{"compound": "TiAl7", "space_group": "C2/m", "system": "neutral Al vacancy (site 2 of 4), 32-atom cell", "method": "DFT-HSE06", "density of states within about 0.4 eV of the Fermi level [states/eV per atom]": 0.397}
{"compound": "In3Ga3P2As4", "space_group": "P1, no. 1", "system": "neutral arsenic vacancy (site 4 of 4), 24-atom cell, from the pure elements", "method": "r²SCAN-L", "remark": "doubtful: it includes the strain energy of another functional's geometry", "formation energy [eV]": 2.37}
{"compound": "Pt2S3Se", "space_group": "P2/m", "method": "HSE06+D3", "lattice constant a [Å]": 8.076, "lattice constant b [Å]": 3.573, "lattice constant c [Å]": 8.130, "density [g/cm³]": 8.117, "mean distance to the nearest neighbour [Å]": 2.389, "β of the conventional cell [°]": 99.63}
{"compound": "tin oxide (Sn2O3)", "space_group": "R-3, no. 148", "method": "DFT-HSE06", "median energy of the optical transitions [eV]": 7.141}